DFT results

DFT (PBEsol) gives the band of the Hf-N stretch of N bonded to two C and Hf (mixed with the rock of CH3 bonded to C; skeletal bend at N bonded to two C and Hf; 3 modes per cell) at the reacting site after the step Si-H* + Hf(NEtMe)4 → Si-Hf(NEtMe)3* + HNEtMe on Si(100)-(2×1):H with one H bonded to each Si of every dimer (1.2 nm² cell) (remark: not checked against measurements; the product may have lower forms; rough, from few k-points) an absolute IR intensity A per cell (E ∥ surface, both directions summed) of 110 km/mol. rev-vdW-DF2 predicts that the band of the scissor of SiH2 bonded to I and O (one mode per cell) at the reacting site before the step O-SiH2I* + H2O → O-SiH2(OH)* + HI (earlier: SiH2I2 binds at O-H and loses I as HI) on low-cristobalite SiO₂(101) (single-silanol coverage: 4.9 nm⁻²) (1.6 nm² cell) (remark: not checked against measurements) has an infrared band strength per cell for out-of-plane polarisation of 8.3 km/mol.